Calculated properties

When a single Ni adatom on θ-TaN(0001), with a full layer of NH in the places of the next N is calculated with transition-state theory on r2SCAN+rVV10 with rev-vdW-DF2's prefactor (remark: this method missed its lab check on barriers; the slab's magnetism may be an artefact; an idealized termination), the single-path hopping rate in the most favourable direction at 25 °C is 3.4 s⁻¹, the single-path hopping rate in the most favourable direction at 100 °C is 1100 s⁻¹, the single-path hopping rate in the most favourable direction at 250 °C is 760000 s⁻¹ and the single-path hopping rate in the most favourable direction at 400 °C is 2.9e+07 s⁻¹.